Calculated properties

With HSE06, we obtain for a regular Si–Si bond with a single additional F atom, near the SiO2/Si-strained Si0.5Ge0.5(001) interface (1.6 Å into the Si0.5Ge0.5 from interface 1) (remark: one site in one model; a metastable level; the passivant doesn't stay bonded at the defect; its depth differs with its charge; this method missed its lab check) a trap energy E_T − E_V for the +1/0 transition, with respect to the Si0.5Ge0.5 valence band of 0.49 eV and a trap energy E_T − E_V for the 0/-1 transition, with respect to the Si0.5Ge0.5 valence band of 0.24 eV.